DFT results

Q: What does r2SCAN give for an O atom (bonded to 1 Ga and 2 Zn at 1.82 to 1.96 Å) in a-InGaZnO$_4$ at a low density of 5.24 g/cm³ (defect-free, quenched sample 7) (remark: such values missed their lab check; a learned potential made the glass)?
A: The C_Q (e²qQ/h) of ¹⁷O is 3.59 MHz and the η (EFG) is 0.39.

Q: What does HSE06 ΔSCF give for a Si atom (bonded to 3 Si at 2.36 to 2.49 Å; 2.1 Å from the defect's centre; 7.0 Å into the Si from the interface) at a Si vacancy (charge 0; 6.7 Å into the Si from the interface) in a stack of SiO$_2$/Si(110) interface (remark: atoms' shifts narrowly missed their lab check; one small model of the interface; the frozen core made Si's shifts 12% too large in test molecules)?
A: The Si 2p core-level shift relative to the same atom in the defect-free structure is 0.09 eV.

Task: estimate the ωB97M-V//r²SCAN+rVV10 result for the reaction aniline → NHPh* + H* (by N-H scission) on a-Ta$_2$O$_5$ slab with 4.7 surface OH per nm² (1.27 nm² cell) (remark: not checked against measurements; one patch of a glass that a learned potential made; the slab has a lower form).
Answer: reaction energy to the adsorbed products, relative to the separated reactants -0.57 eV

Task: estimate the LDA result for a parallel bilayer of PtS2 on H-MoTe2 midway between AbA BcA and AbA CaB stacking (sites lettered from the bottom, anions in capitals, strained to a common lattice) (remark: not checked against measurements).
Answer: energy with respect to AbA BcA stacking 49.61 meV per unit cell, interlayer distance between facing atomic planes 3.119 Å and change in electrostatic potential from the bottom vacuum to the top vacuum -332.6 mV

Q: What does HSE06+rVV10 on r²SCAN+rVV10 geometries give for one Ti atom on a freestanding ML h-BN membrane with a single N-site vacancy (V_N) (remark: not checked against measurements; a trap on the path costs more to leave)?
A: The penetration barrier from above, relative to the landing site is 2.04 eV and the bottom-to-top penetration barrier (E$_b$) from the as-landed adsorbed state is 2.04 eV.

Task: estimate the DD-PBE0 + transition-state theory with r²SCAN prefactors result for an O vacancy in amorphous Ga-Zn oxide (Ga:Zn = 5:1) (174-atom sample no. 4) (remark: a learned potential made the glass; not checked against measurements).
Answer: activation energy for defect diffusion (charge +2, 100–400 °C) 1.42 eV and log₁₀(D₀ / cm² s⁻¹) for charge state +2, 100–400 °C -1.6

Task: estimate the PBEsol on rescaled r²SCAN geometries result for interstitial O in TiAl3 [I4/mmm] (most stable site, O taken from O2 gas) (remark: not checked against measurements).
Answer: E$_{sol}$ (no ZPE) -2.32 eV and solution energy including r2SCAN zero-point energy -2.30 eV

Task: estimate the B2GP-PLYP-D3(BJ)//ωB97X-D3(BJ) result for gaseous Co(tmeda) (name: (tetramethylethylenediamine)cobalt) (remark: not checked against measurements; a ground state's spin is unsure; an electronic state is unsure; not a one-electron transition, so may not be a spectrum's first strong band).
Answer: IP_vert 4.06 eV

Task: estimate the r²SCAN-D4//ωB97X-D3(BJ) result for vapor-phase TiF$_4$(AsH$_3$) splitting into neutral TiF$_4$ and AsH$_3$ fragments (remark: not checked against measurements).
Answer: bond dissociation energy at 0 K 0.13 eV

Task: estimate the LDA result for Y-doped polar orthorhombic Hf$_{0.5}$Zr$_{0.5}$O$_2$ (Pca2₁) with Y on 12.5% of cation sites and charge-compensating vacancies on 3.12% of O sites ((111) film at 0% biaxial strain, one quasi-random Hf14Zr14Y4O62 cell, single domain, axis 1 the long one and 3 along the polarization as counted from fluorite) (remark: not checked against measurements).
Answer: e33 -0.65 C/m2, e31 0.61 C/m2, e32 -0.95 C/m2, e15 0.32 C/m2 and e24 0.95 C/m2

Task: estimate the r²SCAN+rVV10 result for an N atom (bonded to H and 2 Si, and to W of the surface) of intact adsorbed SiMe3(NHSiMe3) on bare W(110) (coverage 0.88 per nm²) (remark: at best metastable, as a reacted form is lower).
Answer: bond length d(N-H) 1.03 Å, bond length d(N-Si) 1.80 Å, adsorbate–surface N–W bond length 2.56 Å and z coordinate relative to the highest non-hydrogen atom of the slab without adsorbate 2.7 Å

Task: estimate the r²SCAN-D4/SMD//B3LYP-D4 with 12 explicit outer waters result for the reaction [Fe(NH$_3$)$_3$(H$_2$O)$_3$]²⁺ ⇌ [Fe(NH$_3$)$_3$(OH)(H$_2$O)$_2$]⁺ + H⁺ in aqueous solution (remark: the same calculation in ωB97M-V/SMD missed its lab check; the method's mean absolute error on like measurements is 2.6 log units).
Answer: acid dissociation exponent at 25 °C 5.8

Q: What does one-shot HSE06 on r²SCAN+rVV10 orbitals and geometries give for a polar o-phase (Pca21) HfO$_2$ (100) film with 4 layers of metal ions and vacuum on both sides (polar axis c, with 2 H2O taken up on each face per 25 Å² cell) (remark: not checked against measurements; sensitive to the arrangement of H)?
A: The change in ionization potential relative to the bare film (from the bulk VBM, averaged over both surfaces) is -2.08 eV.

Q: What does HSE06-D3(BJ)//r²SCAN+rVV10 give for the reaction [C5H7O2]* + Mo(NMe2)4 → NMe2* + [C5H7O2]Mo(NMe2)3* (Mo(NMe2)4 = tetrakis(dimethylamido)molybdenum) at a full inhibitor layer of acetylacetone (enol) (bound by Hacac + OH* → C5H7O2* + H2O; 3.6 per nm²) on a-Al$_2$O$_3$ slab with 7.2 surface OH per nm² (1.11 nm² cell) (remark: not checked against measurements; a higher saddle may lie on the way; from a constrained structure, not a true saddle; one patch of a glass that a learned potential made; the slab has a lower form)?
A: The saddle-point energy relative to the isolated reactants is 1.96 eV and the E$_a$ from the adsorbed state is 2.65 eV.

Q: What does HSE06 on r²SCAN geometries (VASP) give for substitutional N on the C site at the (4,1) stacking fault on the (0001) plane in silicon carbide (SiC) [P6$_3$mc, #186] (4H polytype, Zhdanov numbers counted towards the Si face, charge +1) (remark: not checked against measurements; uncertain by about 0.005 eV from the potential step across the fault)?
A: The segregation energy (on the site nearest the fault plane, negative if bound, from the bulk's hexagonal site, from the side of the polar fault on which the guest's energy is lower) is 0.095 eV and the segregation energy (on the lowest site near the fault, negative if bound, from the bulk's hexagonal site, from the side of the polar fault on which the guest's energy is lower) is 0.036 eV.

Q: What does r²SCAN+rVV10 give for the band of the in-plane vibration of H bonded to three Ru (the lower in wavenumber of 2 such; one mode per cell) at the reacting site after the step N2H4 → NHNH2* + H* (N2H4 dissociates at a bond to H) on clean Ru(0001) surface (1.0 nm² cell) (remark: such values missed their lab check in r2SCAN+rVV10; the product may have lower forms)?
A: The harmonic wavenumber is 783 cm⁻¹ and the harmonic freq. (deuterated, H → D) is 554 cm⁻¹.